DFT results

formula	case	functional	remark	E_rel (reference: polar structure) [meV per 8-atom cell]
single NbOI2-type layer of NbOClI placed with Cl at the top and I at the bottom	in a form that is antipolar, with alternate rows of cells reversed, on the polar form's lattice	PBEsol	not checked against measurements	-0.2